First-principles data

| compound | symmetry | theory | mean net atomic charge of Ta from Bader analysis [e] | mean net atomic charge of Pd from Bader analysis [e] | mean net atomic charge of Ag from Bader analysis [e] |
|---|---|---|---|---|---|
| Ta-Pd-Ag compound Ta₂Pd₉Ag | #123 | r²SCAN | 1.63 | -0.37 | 0.08 |